Computed values

According to r²SCAN+rVV10, vacancy-compensated Er-doped Pca2₁ ZrO2, Er on 6.25% of cation sites and vacancies on 1.56% of O sites ((111) layer strained biaxially by 0%, random alloy modelled by a single Zr30Er2O63 SQS, no domain walls, long axis as 1 and polarization direction as 3, fluorite taken as the nonpolar reference) (remark: not checked against measurements) has an elastic stiffness C44 of 81 GPa, an elastic stiffness C55 of 77 GPa and an elastic stiffness C66 of 112 GPa.
At the RPBE on rescaled rev-vdW-DF2 geometries level, Al/Sc-terminated Al3Sc(111) with one Al atom 4.9 Å below the surface replaced by W (remark: the same calculation in rev-vdW-DF2 missed its lab check on pure metals) shows an energy to replace one aluminum atom with tungsten using the elemental solids as reservoirs of 1.42 eV.